Simulation summary

Ca2Fe2O5 (dicalcium ferrite) in P4mm, #99 was studied in r2SCAN+U, where its maximum magnetic moment on an individual atom equals 3.72 μB, its magnetic polarization J equals 0.00 T and its lowest energy among non-FM spin configurations, referenced to FM equals -337.3 meV per magnetic atom. When Ca2Fe2O5 (Pnma) is measured, the ordered moment is 4.5 μB (for Fe, 4.2 K).